CdHgPCl [#25] (+2.4% biaxial strain parallel to (010)) was studied in GGA-PBE, where its largest Hg–ligand distance in the first coordination shell equals 2.438 Å and its out-of-plane strain normal to (010) equals -0.607 %. Within r²SCAN, MgZnHgTe3 [#44] (+2% biaxial strain parallel to (001)) is found to have a largest Hg–ligand distance in the first coordination shell of 2.850 Å and an out-of-plane strain normal to (001) of -2.608 %. Within GGA-PBE, CdHgBe3Se5 [Imm2] (-1.2% uniaxial strain along [100]) is found to have a largest Hg–ligand distance in the first coordination shell of 2.669 Å and a mean transverse normal strain of 0.296 %.